* Ti4Al (Imma), (100) surface, 8.8 Å film: rev-vdW-DF2 (remark: doubtful: it includes the strain energy of another functional's geometry) surface energy σ 2.10 J m-2
* Sc4PdGa3(110) slab (P4/mmm), 11.7 Å thick film: GGA-PBEsol surface energy σ 1.38 J m-2
* Y3Pt2PdIn2Sn (Amm2), (010) surface, 19.9 Å film: mBEEF (remark: doubtful: it includes the strain energy of another functional's geometry) surface energy σ 1.49 J m-2
* BaMoO4 (barium molybdate) (P2_1/m), (001) surface plane, 14.9 Å thick film: BLYP (remark: doubtful: it includes the strain energy of another functional's geometry) surface energy σ 0.27 J m-2
* LaIrGa3(100) slab (I4mm), 8.6 Å thick film: GGA-PBEsol surface energy σ 1.24 J m-2
* AgZnPS4(100) slab (I-4), 5.7 Å thick film: r²SCAN surface energy σ 0.28 J m-2
* TaVWSi6(010) slab (Fmm2), 11.9 Å thick film: GGA-PBEsol surface energy σ 2.37 J m-2
* TiPtAu(110) slab (I4mm), 9.4 Å thick film: PET-MAD-S 1.6 (machine-learned potential) surface energy σ 1.48 J m-2
* Hg4ZnSe2Te3(100) slab (Imm2), 4.4 Å thick film: PBEsol+D3 (remark: doubtful: it includes the strain energy of another functional's geometry) surface energy σ 0.41 J m-2
* Sr2PbO4-type cadmium orthostannate(010) slab, 9.9 Å thick film: r²SCAN surface energy σ 1.06 J m-2
* Fe8Sn(001) slab (I4/mmm), 5.3 Å thick film: r²SCAN surface energy σ 2.01 J m-2
* ScPtAgZn(110) slab (F-43m), 4.5 Å thick film: r2SCAN+rVV10+SOC surface energy σ 1.39 J m-2
* Y3Au5(10-10) slab (P-62m), 12.6 Å thick film: r2SCAN+SOC (remark: doubtful: it includes the strain energy of another functional's geometry) surface energy σ 1.34 J m-2
* InAl3P2As2(010) slab (Cm), 8.0 Å thick film: DFT-LDA (remark: doubtful: it includes the strain energy of another functional's geometry) surface energy σ 0.90 J m-2
* LaTi2Ga4(101) slab (I4/mmm), 12.7 Å thick film: PET-OMAD-S (machine-learned potential) surface energy σ 1.13 J m-2
* HfPo(11-20) slab (P6_3/mmc), 7.4 Å thick film: WC surface energy σ 0.79 J m-2
* Co2PdNi5 (R3m), (11-20) surface, 5.0 Å film: PET-OMat-S (machine-learned potential) surface energy σ 2.14 J m-2
* La6RhSn2 (P-62m), (10-10) surface, 22.0 Å film: SOGGA (remark: doubtful: it includes the strain energy of another functional's geometry) surface energy σ 0.99 J m-2
* Fe3Co3Pt2Ni2(110) slab (P4mm), 7.9 Å thick film: EAM (force field) surface energy σ 2.07 J m-2
* TiWO3(100) slab (C2/m), 20.8 Å thick film: GGA-PBEsol surface energy σ 1.33 J m-2
* Nb4WMo5 (P4/mmm), (110) surface, 9.0 Å film: vdW-DF3-opt2 (remark: doubtful: it includes the strain energy of another functional's geometry) surface energy σ 2.95 J m-2
* half-Heusler VRuSb (F-43m), (110) surface, 6.3 Å film: GGA-PBEsol surface energy σ 1.95 J m-2
* Sc5GeTe4(110) slab (I4/m), 12.9 Å thick film: HSE12s+SOC (remark: doubtful: it includes the strain energy of another functional's geometry) surface energy σ 0.51 J m-2
* wolframite-type indium vanadate(001) slab, 9.8 Å thick film: r²SCAN surface energy σ 1.06 J m-2
* LiCNS(010) slab (Pnma), 5.4 Å thick film: r²SCAN surface energy σ 0.17 J m-2
* BaSI(010) slab (C2/m), 6.4 Å thick film: r2SCAN+D4+SOC (remark: doubtful: it includes the strain energy of another functional's geometry) surface energy σ 0.30 J m-2
* ordered CdS0.4Se0.6(100) slab (Imm2), 4.2 Å thick film: DFT-LDA (remark: doubtful: it includes the strain energy of another functional's geometry) surface energy σ 0.46 J m-2
* ScGeTe (P4/nmm), (100) surface, 13.4 Å film: HSE (remark: doubtful: it includes the strain energy of another functional's geometry) surface energy σ 0.98 J m-2
* YZr2N3(001) slab (I4/mmm), 13.9 Å thick film: GGA-PBEsol surface energy σ 1.71 J m-2
* Rh2ZnSn4(10-11) slab (R-3m), 3.7 Å thick film: PET-OMat-S (machine-learned potential) surface energy σ 0.74 J m-2
* ScZr2Rh4Zn(11-20) slab (R-3m), 4.5 Å thick film: GGA-PBEsol surface energy σ 1.74 J m-2
* CeS2 (P4/nmm), (100) surface, 8.0 Å film: r²SCAN surface energy σ 0.30 J m-2